DFT results

* GaAl2SI5 (P-1): r²SCAN shear modulus 3 GPa, Young's modulus 7 GPa
* Ag2CuO4 (Pc, No. 7): r2SCAN+U shear modulus 39 GPa, Young's modulus 102 GPa